Calculated properties

Q: What does r2SCAN give for CuAl2-type FeGe₂?
A: The rms vibrational amplitude of iron in the c direction at 298 K is 0.064 Å, the root-mean-square displacement of iron perpendicular to the c axis at 298 K is 0.066 Å, the rms vibrational amplitude of germanium in the c direction at 298 K is 0.089 Å and the root-mean-square displacement of germanium perpendicular to the c axis at 298 K is 0.072 Å.

Q: What does r²SCAN+rVV10 give for tetragonal In₂TeSe₄ (I4/m, no. 87)?
A: The per-axis rms displacement of In atoms from equilibrium at 0 K is 0.044 Å, the per-axis rms displacement of Te atoms from equilibrium at 0 K is 0.043 Å and the per-axis rms displacement of Se atoms from equilibrium at 0 K is 0.046 Å.

Task: estimate the r2SCAN result for tetragonal RhNbO₄ (I4₁md, no. 109).
Answer: cv at 298 K 0.423 J/g·K

Q: What does r²SCAN+rVV10 and r²SCAN give for tetragonal Ag₂MgGeTe₄ (I4̄2m, no. 121) (remark: signs depend on the cell's orientation)?
A: The piezoelectric modulus d14 is -3.7 pC/N and the piezoelectric modulus d36 is -4.3 pC/N.

Task: estimate the r2SCAN result for ScCu2Al (Fm-3m).
Answer: free-carrier plasma frequency 5.2 eV, root-mean-square Fermi velocity 0.64 ×10⁶ m/s, electron–phonon coupling-weighted log-average phonon energy ħω_log 15 meV, λ-weighted rms phonon frequency √⟨ω²⟩ 21 meV, EPC constant λ × second moment of the phonon energy ⟨ω²⟩ 130 meV² and energy below which phonons contribute 50% of the EPC constant λ 13 meV

Q: What does r2SCAN give for tetragonal YAu₂ (I4/mmm, no. 139)?
A: The phonon cut-off frequency ν_max is 192 cm-1, the centroid of the phonon DOS is 99 cm-1, the Debye temperature ΘD based on the mean phonon frequency ⟨ω⟩ is 191 K, the largest phonon band gap is 21 cm-1, the phonon zero-point energy EZP is 18.5 meV atom⁻¹ and the cv at 298 K is 0.151 J/g·K.

Task: estimate the r2SCAN result for trigonal LaAlIrO₆ (P3̄1c, no. 163).
Answer: cell volume per atom 12.8 A^3/atom

Q: What does r²SCAN+SOC give for CaBi4S7 (Cm) (remark: The undoped crystal's own electrons and holes change the coefficient by 10 μV/K or more up to 10¹⁹ per cm³ at 900 K, and the second set's often at heavier doping and lower temperature too. Those values, of which some even have their sign reversed, hang on the gap, and on giving electrons and holes the same relaxation time. r2SCAN usually makes a gap too narrow. HSE06 gives these bands a gap of 1.00 eV)?
A: The intrinsic σ/τ at 600 K is 0.0034 ×10¹⁸ per Ω m s and the intrinsic σ/τ at 900 K is 0.071 ×10¹⁸ per Ω m s.

Task: estimate the r2SCAN result for Rh2Al5 (P63/mmc).
Answer: resistivity ρa at room temperature 19 μΩ·cm and ρ (I ∥ c) at room temperature 35 μΩ·cm

Task: estimate the r²SCAN and HSE06 result for tetragonal ZnCoON (P4/nmm, no. 129).
Answer: highest LO frequency of the IR-active modes 732 cm-1

Q: What does r2SCAN give for CrAsTe (Pca21) (at 600 K)?
A: The cubic force at classical thermal amplitudes (% of harmonic) is 22, the Γ_4ph as a percentage of Γ_total for heat-carrying phonons is 7 and the coherence contribution to lattice thermal conductivity in percent is 2.

Q: What does r²SCAN+rVV10 give for trigonal WMoTe₂Se₂ (P3m1, no. 156)?
A: The per-axis rms displacement of W atoms from equilibrium at 298 K is 0.070 Å, the per-axis rms displacement of Mo atoms from equilibrium at 298 K is 0.071 Å, the per-axis rms displacement of Te atoms from equilibrium at 298 K is 0.076 Å and the per-axis rms displacement of Se atoms from equilibrium at 298 K is 0.077 Å.

Task: estimate the r²SCAN+U result for trigonal Mg₂MnF₆ (P3̄1m, no. 162) (at 300 K).
Answer: cutoff frequency for 50% of the phonon heat transport 89 cm-1 and cutoff frequency for 90% of the phonon heat transport 235 cm-1

Q: What does r2SCAN give for body-centered orthorhombic BeH₂?
A: The per-axis rms displacement of Be atoms from equilibrium at 0 K is 0.075 Å and the per-axis rms displacement of H atoms from equilibrium at 0 K is 0.143 Å.

Task: estimate the r²SCAN+rVV10 result for BaSrAuSb (F-43m).
Answer: cv at 298 K 0.181 J/g·K

Q: What does r2SCAN give for orthorhombic IrAsS (Pca2₁, no. 29)?
A: The ΔE_hull is 0.0 meV atom⁻¹, the energy of cohesion is 5.02 eV/atom, the D_calc is 10.13 g cm⁻³ and the heat of formation with spin-orbit effects included is -0.694 eV/atom.
Experimentally, IrAsS (pyrite-type derivative) has a density of 10.23 g/cm³ (298 K, X-ray density).